First-principles data

Task: estimate the PBEsol ΔSCF on r2SCAN+rVV10 geometries result for a surface Si atom (bonded to 4 Si; 2.9 Å below the surface's top heavy atom; one of 8 alike) of silicon (100) surface (2×1) whose dimers each carry one hydrogen atom and one NH2 group, with all the groups on the same side of the row.
Answer: Si 2p3/2 binding energy (referenced to the vacuum level, calibrated to one measured line) 103.26 eV and Si 2p3/2 CLS relative to the substrate component -0.12 eV